Computed values

Task: estimate the GFN1-xTB (tight binding) result for Ni2PtCoSi4 [No. 6] (remark: doubtful: it relaxed to a cell whose proportions differ from the given one's by over 8%; without LO-TO splitting).
Answer: highest Γ-point phonon frequency 356 1/cm

Task: estimate the PBEsol+SOC result for WSi2 [No. 225].
Answer: calculated band gap Eg 0.00 eV
Measurements on WSi2 (hexagonal, P6222) find a band gap of 0.4 eV (film, thermal gap from intrinsic region above 800 K, metastable phase, sheet resistivity vs temperature).

Q: What does PBE+U give for Fe8GdTmB2 [No. 191]?
A: The volume per atom is 13.0 Å3/atom.

Q: What does B3LYP+D3(BJ)-ATM give for Ti2SnO6 [No. 5]?
A: The calculated band gap Eg is 5.58 eV.